Calculated properties

When alpha-Ta2C in P-3m1 (-0.5% biaxial strain in the (0001) plane) is calculated with DFT (LDA), the energy relative to the unstrained cell is 1.275 meV/atom and the mean in-plane stress, positive in tension is -3.099 GPa. We ran DFT-PBEsol on In3GaN4 in Pm, No. 6 (-2% biaxial strain in the (001) plane) and found that its energy relative to the unstrained cell is 9.152 meV/atom and its mean in-plane stress, positive in tension is -5.010 GPa. When Sn5Si7 in P3m1, No. 156 (-1.6% biaxial strain in the (10-10) plane) is calculated with DFT (LDA), the energy relative to the unstrained cell is 5.339 meV/atom and the mean in-plane stress, positive in tension is -2.121 GPa. When tungsten(IV) sulfide in P63/mmc, No. 194 (-2.4% biaxial strain in the (0001) plane) is calculated with optB86b-vdW, the energy relative to the unstrained cell is 20.46 meV/atom and the mean in-plane stress, positive in tension is -7.756 GPa.